Simulation summary

[hybrid DFT (HSE06)] TiNbSi2 (space group Immm): calculated E_gap = 0.00 eV
[DFT (r2SCAN)] HfTi2N2 (space group Immm), at 10 GPa: calculated E_gap = 0.00 eV